alpha-Al2O3 [R-3c], P on Al's site, charge -1, spin 1/2, about C3 symmetry, nucleus: Al with 6 O at 1.84 to 1.98 Å, 3.19 Å from the atom with the most spin, mean of 3 alike by PBEsol on HSE06 geometries → quadrupole coupling eQVzz/h of ²⁷Al -3.82 MHz, net spin on the atom (in its Voronoi cell) 0.000 electrons